First-principles data

| compound | symmetry | system | functional | remark | result |
|---|---|---|---|---|---|
| NaO3 | P21 | - | GGA-PBEsol | - | incompressibility 22 GPa |
| hexagonal NbLiO2 | No. 194 | - | GW (G0W0 from HSE06) | - | computed band gap Eg 2.70 eV |
| MnP-type PtGe | No. 62 | - | LDA | - | N(E) within ~0.2 eV of EF 0.257 states/eV per atom |
| tetragonal PdCo2Pt | No. 99 | lattice parameters set to FeCo2Pd values | AM05+SOC | - | total magnetic moment per atom 0.97 μ_B/atom |
| hexagonal SrBa2Cl6 | No. 189 | +1.5% [1-100]/[0001] shear strain | GGA-PBEsol | - | strain energy 0.378 meV per atom; shearing stress (τ) 0.303 GPa |
| tetragonal Bi4Sn2ZnCd | No. 82 | pressurized to 4.5 GPa | r²SCAN | without LO-TO splitting | maximum zone-center phonon frequency (no LO-TO splitting) 191 cm⁻¹ |
| YMoO3 | Pnma | +2.4% uniaxial strain along [001], other dimensions held | HSE | not the ground state | mean NN distance 2.145 Å; minimum first-shell coordination distance d_min of Y 2.247 Å; maximum first-shell Y–neighbour separation r_max 2.821 Å |
| PdFeOTe | P4/nmm | at 3 GPa | mBEEF | doubtful: it relaxed to a cell whose proportions differ from the given one's by over 8% | N(E) within ~0.2 eV of EF 0.429 states/eV per atom; spin polarisation in the vicinity of the Fermi level -34.81 %; maximum spin magnetic moment on a single atom 3.825 μB |
| monoclinic Rh4Y3La | No. 8 | - | GGA-PBEsol | - | atomic volume 20.9 Å³ per atom |
| monoclinic SnTiSc2O7 | No. 8 | - | GGA-PBEsol | - | atomic volume 13.7 Å³ per atom |
| orthorhombic AlGa3P2N2 | No. 38 | - | r2SCAN+D3(BJ)-ATM | doubtful: it includes the strain energy of another functional's geometry | ΔEf -0.48 eV per atom |
| rhombohedral WIn6O12 | No. 148 | - | PET-OMat-S (machine-learned potential) | - | frequency of the lowest Γ-point optical mode (negative values denote imaginary frequencies) 95.50 cm⁻¹ |